Within r²SCAN, the (001) surface plane of SrCa2Ag (space group No. 63) (top layer Ca, then SrAg) is found to have a surface formation energy of 0.49 J/m^2. Within r²SCAN, the (010) surface plane of Y3Mg2RhIr2In (space group No. 38) (top layer Y, then Ir) is found to have a surface formation energy of 1.33 J/m^2. Experiment gives the (100) surface of NaCl (Fm-3m) a surface energy of 0.3 J/m² ((100) face, 298 K). Within r²SCAN, the (100) surface plane of NaCl (top layer NaCl, then NaCl) is found to have a surface formation energy of 0.20 J/m^2. The (010) surface plane of CsAgUTe3 (space group No. 63) (top layer half a layer of Cs, then 2 Te) was studied in r²SCAN+rVV10, where its surface formation energy equals 0.31 J/m^2.